DFT results

## La2HfRh4Si3 (space group No. 115), lattice fixed to that of La2HfRh4Ge3
GGA-PBEsol results
electronic density of states near the Fermi level (within about 0.2 eV): 0.513 states/eV per atom

## PdSn4 (space group No. 68)
TPSS results
remark: doubtful
electronic density of states near the Fermi level (within about 0.2 eV): 0.418 states/eV per atom

## Ti4GeC2P (space group No. 187), -1% [11-20] uniaxial strain
r²SCAN results
electronic density of states near the Fermi level (within about 0.2 eV): 0.377 states/eV per atom
ΔE vs. the undeformed cell: 1.165 meV atom⁻¹
uniaxial stress (tension positive): -2.802 GPa

## Ca2Au3As4 (space group No. 99)
r²SCAN results
electronic density of states near the Fermi level (within about 0.2 eV): 0.416 states/eV per atom

## Mg6Ir2Ag (space group P-3m1)
SCAN+rVV10 results
electronic density of states near the Fermi level (within about 0.2 eV): 0.398 states/eV per atom

## Hf2Mn4Al3 (space group No. 164), lattice fixed to that of Ti2Mn4Al3
PBEsol+SOC results
electronic density of states near the Fermi level (within about 0.2 eV): 0.648 states/eV per atom
maximum spin magnetic moment on a single atom: 1.196 Bohr magnetons
maximum absolute m_orb over all atomic sites: 0.012 Bohr magnetons

## SnPtS2Te2 (space group No. 10), +2.4% (001) biaxial strain
rev-vdW-DF2 results
electronic density of states near the Fermi level (within about 0.2 eV): 0.192 states/eV per atom
ΔE vs. the undeformed cell: 6.224 meV atom⁻¹
average in-plane stress (tensile positive): 1.649 GPa

## Ag7Bi3 (space group No. 12)
vdW-DF2 results
electronic density of states near the Fermi level (within about 0.2 eV): 0.355 states/eV per atom

## Ta2SnSe4 (space group No. 44), +1.2% (100) biaxial strain
SOGGA results
electronic density of states near the Fermi level (within about 0.2 eV): 0.383 states/eV per atom

## IrRu5 (space group No. 65)
GGA-PBEsol results
electronic density of states near the Fermi level (within about 0.2 eV): 0.972 states/eV per atom

## iridium monoboride (space group No. 63), +1.5% (010) biaxial strain
GGA-PBEsol results
electronic density of states near the Fermi level (within about 0.2 eV): 0.112 states/eV per atom
ΔE vs. the undeformed cell: 8.823 meV atom⁻¹
average in-plane stress (tensile positive): 8.331 GPa

## In3Se4 (space group R-3m), at 4 GPa
rVV10 results
electronic density of states near the Fermi level (within about 0.2 eV): 0.182 states/eV per atom